DFT results

DFT-PBEsol gives a single Al adatom at an A step (with a square microfacet) of Al(111) (remark: the same calculation in r2SCAN+rVV10 missed its lab check on barriers) a terrace hopping barrier, upper terrace of 0.025 eV, an activation energy for adatom hopping along the foot of the step of 0.352 eV, a descent saddle-point energy for the hop mechanism, relative to the upper-edge adsorption site of 0.458 eV, an excess energy of the hop-down transition state over the terrace-hop transition state of 0.382 eV, an energy barrier for an adatom at the upper step edge to descend by exchange with a step-edge atom of 0.035 eV and a step-edge (Ehrlich–Schwoebel) barrier for interlayer exchange, descent saddle minus terrace saddle of -0.040 eV.
LAK + Boltzmann transport with a constant relaxation time gives AlHf3N (No. 63) (r2SCAN-relaxed structure, a < c < b) (remark: the same calculation in r2SCAN missed its lab check on Hall coefficients for a constant mean free path; so anisotropic that a polycrystal's value can lie far from the mean) an ordinary Hall coefficient for B ∥ a and ω_cτ ≪ 1 at 295 K (R_H < 0 for electrons) of 16.9 ×10⁻¹⁰ m³/C, an ordinary Hall coefficient R_0 at 295 K in a weak field parallel to b (negative for electron-like carriers) of 0.594 ×10⁻¹⁰ m³/C, a 295 K low-field ordinary Hall coefficient (B along c, electrons negative, holes positive) of -1.99 ×10⁻¹⁰ m³/C and a directionally averaged low-field Hall coefficient R_0 at T = 295 K of 5.17 ×10⁻¹⁰ m³/C.
r2SCAN+rVV10 gives Hf(NO3)4 adsorbed on a full inhibitor layer of butanethiol (bound by BuSH → C4H9S* + ½ H2; 5.7 per nm²), less one molecule per cell, on Ru(0001) (clean surface) (slab cell with a surface area of 1.57 nm²) (remark: not checked against measurements; the adsorbed precursor is ionized, so this holds only at about one per cell) an adsorption energy of the intact molecule, negative when bound of -1.04 eV.
PBEsol on r2SCAN+rVV10 geometries gives rutile TiO2 with 2 La_Ti and 1 V_O per 8-f.u. cell (0% biaxially strained (001) film, most favorable arrangement found, P1 structure, a ≤ b in the ideal rutile setting) (remark: not checked against measurements; the rutile cell is partly reconstructed) an average oxygen Born charge along a of -2.44 e, an average Born effective charge of O along the b axis of -2.51 e and a mean oxygen Born dynamical charge along c of -2.83 e.
dielectric-dependent range-separated hybrid r2SCAN predicts that free-standing 1T-PtS2 monolayer with an S interstitial inside the layer (remark: a further charge may be stable) has a ground-state charge for electron chemical potential at midgap of 0.00 e, a highest stable charge state of 1 e and a lowest accessible stable charge state q of -1 e.
r2SCAN+rVV10//rev-vdW-DF2 gives the reaction WO2Cl2(g) + 5/3 Si3H8(g) → WSi2(s) + SiCl2(g) + 2 SiO(g) + 20/3 H2(g) (remark: this method missed its lab check, putting depositions too far uphill) an electronic energy change of the reaction, ΔE of 2.49 eV, a Gibbs reaction energy at 200 °C, all gases at 1 bar each of -1.60 eV, a Gibbs reaction energy at 300 °C, all gases at 1 bar each of -2.37 eV and a Gibbs reaction energy at 400 °C, all gases at 1 bar each of -3.14 eV.
HSE06 on r2SCAN geometries predicts that an O atom (neighbours Ga at 1.95 Å (which has 5 O), In at 2.17 Å (6 O), In at 2.19 Å (5 O), In at 2.20 Å (4 O); 3.11 Å from the defect) at an O vacancy holding one H (charge 0; as H on metal; the missing O was bonded to 1 In, 1 Ga and 1 Zn; nearest metals Zn at 2.1 Å, Ga at 2.2 Å, In at 2.3 Å, Zn at 2.8 Å and In at 3.0 Å) in low-density a-InGaZnO4 model with ρ = 5.24 g·cm⁻³ (remark: not checked against measurements; a learned potential made the glass; this form is never the stable one in HSE06) has a ¹⁷O a_iso of -76.4 MHz, a ¹⁷O hyperfine principal value (smallest in magnitude) of -66.0 MHz, an intermediate-magnitude principal component of the oxygen-17 hyperfine interaction of -66.4 MHz and an oxygen-17 principal hyperfine parameter A of largest magnitude of -96.7 MHz.
ωB97M-V//PBE0-D3(BJ) gives the gas-phase reaction Zr(NMe2)3(hfac) → Zr(NMe2)3 + hfac (hfac: hexafluoroacetylacetonato) (remark: not checked against measurements) a BDE at 298 K of 535.6 kJ/mol, a Gibbs energy change on reaction at 298 K and 1 bar of 472 kJ/mol, a Gibbs energy change on reaction at 500 K and 1 bar of 426 kJ/mol and a Gibbs energy change on reaction at 700 K and 1 bar of 381 kJ/mol.